| Compound | Space group | Functional | Result |
|---|---|---|---|
| Cs$_{3}$BaCa$_{2}$H$_{9}$ | P-3m1, no. 164 | r2SCAN shifted to the HSE06 gap | refractive index in the long-wavelength limit 1.74; electronic dielectric constant 3.04; RI at 589 nm 1.80; Δn(λ → ∞) 0.001; double refraction for 589 nm light 0.001; reciprocal dispersive power 19 |
| CrMn$_{4}$Co$_{3}$ | P4/mmm, no. 123 | r2SCAN | volume 12 Å3/atom |
| ZrGeTe | P4/nmm, no. 129 | r2SCAN | DOS at the Fermi level 0.22 per eV per atom |
| TbAl | Pbcm | r2SCAN | Al–Al nearest-neighbor distance 2.72 angstrom; nearest-neighbour Tb–Al distance 3.07 angstrom |
| Mg$_{4}$Pd$_{5}$Cu | P4/mmm, no. 123 | r2SCAN | hyperbolic window width 0.00 eV; avg. Im ε$_{inter}$ for λ from 800 to 2500 nm 28 |
| GdAgSn | P6$_{3}$mc, no. 186 | r2SCAN | volume 24 Å3/atom |
| Cs$_{2}$Li$_{3}$GaO$_{4}$ | Ibam, no. 72 | r2SCAN | 2p orbital population per O atom (occupied states) 5.3; occupied O 2p band center relative to the valence band maximum -1.06 eV |
| Hg5TeS4 | P3m1 | r2SCAN+rVV10 | mean Bader atomic volume of mercury 26.1 Å^3; mean Bader atomic volume of tellurium 35.8 Å^3; mean Bader atomic volume of sulfur 26.7 Å^3 |
| BaAg$_{8}$As$_{4}$ | I4/m, no. 87 | r2SCAN | EFG V$_{zz}$ (Ba) -0.22 ×10²¹ V/m²; EFG asymmetry parameter η at the Ba site 0.00; magnitude of the Ba quadrupole coupling constant 1.26 MHz; highest pure quadrupole resonance frequency of barium 0.632 MHz; EFG V$_{zz}$ (As) -5.68 ×10²¹ V/m²; EFG asymmetry parameter η at the As site 0.27 |
| MgIr$_{4}$Si$_{6}$ | I-42m, no. 121 | r2SCAN | mean Bader atomic volume of magnesium 6.0 Å^3; mean Bader atomic volume of iridium 24.0 Å^3; mean Bader atomic volume of silicon 12.2 Å^3 |
| Sr$_{3}$Ir$_{2}$Sb$_{4}$ | C2/m, no. 12 | r2SCAN+rVV10 | resistivity–mean free path product along the worst axis 114 ×10⁻¹⁶ Ω m² |
| YPtAu$_{2}$ | I4/mmm, no. 139 | r2SCAN | theoretical bandgap 0.0 eV |